Calculated properties

Task: estimate the r²SCAN result for trigonal BiTh2LaSb2 (P-3m1).
Answer: magnetization M 0.0 μB per atom

Task: estimate the r²SCAN result for trigonal USc2O6 (P-31m).
Answer: magnetization M 0.0 μB per atom

Task: estimate the r²SCAN result for cubic InAg4Lu (F-43m).
Answer: magnetization M 0.0 μB per atom

Q: What does r²SCAN+rVV10 give for tetragonal BiSrK (P4/nmm)?
A: The magnetization M is 0.0 μB per atom.

Q: What does GGA-PBEsol give for hexagonal FeLu6Sb2 (P-62m)?
A: The magnetization M is 0.0 μB per atom.

Task: estimate the r²SCAN+rVV10 result for monoclinic Th2CuTe6 (P2_1/m).
Answer: magnetization M 0.0 μB per atom

Task: estimate the r²SCAN result for rhombohedral Rb3TeO3F3 (R3).
Answer: magnetization M 0.0 μB per atom

Task: estimate the r²SCAN result for CsCuH2 (C2/c).
Answer: magnetization M 0.0 μB per atom

Task: estimate the GGA-PBEsol result for tetragonal Tc2SrP2 (I4/mmm).
Answer: magnetization M 0.0 μB per atom

Q: What does r²SCAN give for Li2CuTaO4 (P21/c)?
A: The magnetization M is 0.0 μB per atom.

Q: What does r²SCAN give for tetragonal Pd2BeS3 (I-4m2)?
A: The magnetization M is 0.0 μB per atom.

Task: estimate the HSE06 result for orthorhombic Zn3SeS2 (Cmc2_1).
Answer: magnetization M 0.0 μB per atom